Relaxed structures from a DFT study of the gas-phase ligand exchange Ru(acac)2(CO)2 + AlH3 → RuH(acac)(CO)2 + AlH2(acac); acac: acetylacetonate

They can include metastable forms and fragments. Learned potentials proposed many of the starting structures.

The products' complex (1 Al, 12 C, 17 H, 6 O and 1 Ru atoms, singlet), relaxed in ωB97X-D3(BJ):
37
pbc="F F F"
Ru 1.077 -0.488 -1.663
C -0.671 3.49 -1.308
H 0.212 3.902 -1.819
H -0.573 3.723 -0.236
H -1.585 3.952 -1.701
C -0.675 1.997 -1.46
O 0.435 1.419 -1.076
C -1.784 1.331 -1.937
H -2.648 1.939 -2.21
C -1.97 -0.092 -1.932
C -3.379 -0.601 -2.134
H -3.369 -1.688 -2.292
H -3.853 -0.099 -2.991
H -3.981 -0.368 -1.241
O -1.072 -0.942 -1.751
C 1.433 -0.189 4.813
H 0.74 0.541 5.263
H 2.455 0.159 5.021
H 1.268 -1.173 5.271
C 1.209 -0.196 3.325
O 1.555 0.832 2.692
C 0.637 -1.34 2.696
H 0.34 -2.184 3.317
C 0.562 -1.481 1.324
C 0.123 -2.777 0.709
H -0.338 -3.433 1.458
H -0.58 -2.583 -0.114
H 1.002 -3.294 0.292
O 0.901 -0.526 0.497
C 1.782 -2.164 -2.001
O 2.255 -3.188 -2.21
C 1.317 -0.068 -3.441
O 1.486 0.222 -4.535
Al 1.051 1.352 0.9
H -0.35 1.973 1.37
H 2.567 -0.034 -1.456
H 2.419 2.077 0.56

The reactants' complex (1 Al, 12 C, 17 H, 6 O and 1 Ru atoms, singlet), relaxed in ωB97X-D3(BJ):
37
pbc="F F F"
Ru 0.251 -0.118 -1.573
C 0.812 1.53 2.401
H 0.232 2.308 2.913
H 1.886 1.678 2.592
H 0.549 0.538 2.802
C 0.562 1.535 0.923
O 1.131 0.557 0.247
C -0.208 2.518 0.347
H -0.578 3.3 1.012
C -0.524 2.675 -1.04
C -1.163 3.974 -1.462
H -0.559 4.829 -1.123
H -2.153 4.058 -0.985
H -1.281 4.002 -2.552
O -0.336 1.828 -1.946
C 0.895 -3.974 0.22
H 0.263 -4.643 0.818
H 1.214 -4.477 -0.704
H 1.799 -3.72 0.795
C 0.201 -2.683 -0.123
O 0.801 -1.991 -1.007
C -0.991 -2.339 0.545
H -1.363 -3.053 1.279
C -1.743 -1.172 0.353
C -3.01 -0.962 1.145
H -2.926 -0.017 1.703
H -3.855 -0.856 0.448
H -3.212 -1.784 1.843
O -1.464 -0.222 -0.451
C 1.844 0.106 -2.59
O 2.751 0.266 -3.256
C -0.634 -0.757 -3.08
O -1.194 -1.157 -3.989
Al 2.775 -0.341 0.797
H 3.592 0.867 1.474
H 3.376 -0.833 -0.597
H 2.259 -1.467 1.819

The products' complex (1 Al, 12 C, 17 H, 6 O and 1 Ru atoms, singlet), relaxed in ωB97X-D3(BJ):
37
pbc="F F F"
Ru 0.695 0.908 -1.547
C -3.468 0.149 -0.373
H -3.33 -0.244 0.647
H -4.392 0.739 -0.415
H -3.541 -0.714 -1.053
C -2.255 0.958 -0.729
O -1.149 0.252 -0.754
C -2.335 2.309 -0.96
H -3.324 2.765 -0.903
C -1.225 3.205 -1.133
C -1.523 4.685 -1.1
H -0.63 5.256 -1.383
H -2.356 4.923 -1.778
H -1.832 4.97 -0.081
O -0.031 2.872 -1.281
C 0.266 -4.147 0.052
H -0.774 -4.413 0.295
H 0.939 -4.96 0.353
H 0.325 -4.006 -1.039
C 0.607 -2.845 0.718
O -0.196 -1.874 0.458
C 1.722 -2.732 1.55
H 2.353 -3.605 1.709
C 2.013 -1.538 2.242
C 3.174 -1.469 3.196
H 3.866 -0.684 2.853
H 3.71 -2.423 3.276
H 2.803 -1.165 4.186
O 1.327 -0.477 2.12
C 2.333 1.556 -2.147
O 3.332 1.972 -2.519
C 1.223 -0.811 -1.989
O 1.533 -1.868 -2.31
Al -0.042 -0.095 0.877
H 0.137 1.015 -3.056
H 1.139 0.955 0.162
H -1.094 0.581 1.854

An intermediate (1 Al, 12 C, 17 H, 6 O and 1 Ru atoms, singlet), relaxed in ωB97X-D3(BJ):
37
pbc="F F F"
Ru -0.174 1.341 -0.769
C -0.405 1.451 3.589
H -1.192 1.175 4.303
H -0.11 2.498 3.757
H 0.486 0.83 3.765
C -0.842 1.29 2.15
O 0.057 1.574 1.297
C -2.151 0.858 1.879
H -2.787 0.646 2.738
C -2.738 0.721 0.606
C -4.177 0.276 0.504
H -4.21 -0.67 -0.059
H -4.648 0.136 1.486
H -4.744 1.02 -0.076
O -2.18 0.943 -0.512
C 3.881 -1.616 -2.212
H 4.352 -0.653 -2.468
H 4.497 -2.137 -1.468
H 3.829 -2.209 -3.138
C 2.486 -1.341 -1.72
O 1.727 -0.767 -2.585
C 2.116 -1.709 -0.431
H 2.84 -2.285 0.147
C 0.846 -1.483 0.161
C 0.471 -2.244 1.408
H 1.333 -2.731 1.883
H -0.031 -1.566 2.112
H -0.26 -3.018 1.122
O -0.04 -0.712 -0.293
C -0.524 3.137 -1.11
O -0.753 4.233 -1.322
C 1.663 1.647 -1.028
O 2.776 1.861 -1.153
Al 0.014 -0.388 -3.003
H -1.027 -1.549 -2.727
H 0.097 0.242 -4.464
H -0.478 1.201 -2.365

The reactants' complex (1 Al, 12 C, 17 H, 6 O and 1 Ru atoms, singlet), relaxed in ωB97X-D3(BJ):
37
pbc="F F F"
Ru 0.048 -0.109 -1.582
C 0.858 1.724 2.27
H 0.216 2.39 2.859
H 1.898 2.084 2.3
H 0.857 0.714 2.707
C 0.403 1.637 0.844
O 1.035 0.754 0.098
C -0.606 2.452 0.382
H -1.011 3.173 1.092
C -1.131 2.516 -0.947
C -2.01 3.692 -1.292
H -1.383 4.593 -1.39
H -2.738 3.881 -0.49
H -2.53 3.51 -2.242
O -0.922 1.692 -1.871
C -2.624 -1.467 1.541
H -2.585 -2.302 2.253
H -2.637 -0.513 2.092
H -3.558 -1.522 0.962
C -1.454 -1.462 0.588
O -1.452 -0.488 -0.235
C -0.493 -2.479 0.666
H -0.635 -3.238 1.435
C 0.645 -2.617 -0.153
C 1.595 -3.76 0.085
H 1.874 -4.214 -0.877
H 2.508 -3.341 0.537
H 1.175 -4.521 0.756
O 0.993 -1.843 -1.103
C 1.423 0.369 -2.809
O 2.189 0.672 -3.591
C -0.906 -0.929 -2.954
O -1.504 -1.443 -3.778
Al 2.868 0.16 0.417
H 2.693 -1.017 1.496
H 3.352 -0.25 -1.047
H 3.551 1.501 0.98
